Ta₅Co (space group C2/m, monoclinic) by r2SCAN => Fermi-level density of states g(E_F) in the presence of SOC 0.69 per eV per atom, E_coh with spin-orbit coupling 7.07 eV atom⁻¹